First-principles data

When TlSbS2 (thallium antimony sulfide) (P21/c) is calculated with r²SCAN+rVV10, the ρ_calc is 6.22 g/cc, the energy above the lowest-energy combination of other phases is 11 meV atom⁻¹ and the cohesive energy E_c is 3.23 eV/atom. Experiment gives TlSbS2 (weissbergite, P-1) a density of 5.79 g/cm³.

When Cu2MgSiTe4 (P-42m) is calculated with HSE06, the calculated E_gap is 0.38 eV.

We ran r²SCAN+rVV10 on alpha-gallium(III) nitride and found that its net magnetization is 0.00 Bohr magnetons per atom.

When inverse perovskite strontium lithium hydride (Pm-3m) (carriers: holes) is calculated with PBEsol, with the gap widened to HSE06's, the ε_∞ (scissor-corrected to the HSE06 gap) is 4.3 and the total (electronic + ionic) dielectric constant with the gap shifted to that of HSE06 is 15.2.

When Pd2AuH2 (I4/mmm) is calculated with r2SCAN, the formation energy is -0.09 eV/atom.

We ran r²SCANh on Sr2GeS4 (P21) and found that its formation energy is -1.66 eV/atom.

When Ba2InTaO6 (Fm-3m) is calculated with r2SCAN, the m_e* is 2.60 m0.

We ran r2SCAN on cristobalite-type boron phosphate and found that its maximum zone-center phonon frequency without the nonanalytic correction is 1128 cm-1, its position of the strongest Raman peak is 483 cm-1, its Raman scattering efficiency of the strongest peak above 50 cm⁻¹ is 63.7 10⁻⁹ per cm and steradian, its total Raman scattering efficiency above 50 cm⁻¹ (excluding LO modes) is 107.4 10⁻⁹ per cm and steradian and its integrated intensity of the strongest Raman peak relative to the total above 50 cm⁻¹ (LO modes excluded) is 59 %.

When TlSnBi (Imm2) is calculated with r2SCAN, the mean atomic volume is 31.4 A^3/atom.

We ran r2SCAN on TiAu2Zn (P4/mmm) and found that its formation energy is -0.38 eV/atom.

When SrDyAlO4 (I4mm) is calculated with r2SCAN, the formation energy is -3.47 eV/atom.

We ran r²SCAN+rVV10 on Rb3SnBiH2 (R3m) and found that its mean atomic volume is 32.7 A^3/atom.

When thenardite-type cadmium orthosilicate is calculated with r2SCAN, the average effective mass of the heavier carrier is 3.46 m0 and the electron–hole mass asymmetry (larger mean mass divided by smaller) is 10.76.

When K2SiSb2 (Ibam) is calculated with r2SCAN, the electronic contribution to the dielectric constant from r2SCAN is 7.05.

When TiW (Fd-3m) is calculated with r2SCAN, the net magnetization is 0.42 Bohr magnetons per atom.

We ran r²SCAN with independent particles and r²SCAN's gap on BaAlGeH (P3m1) and found that its IPA optical dielectric constant is 12.58 and its polarization anisotropy of the absorption onset is 0.00 eV.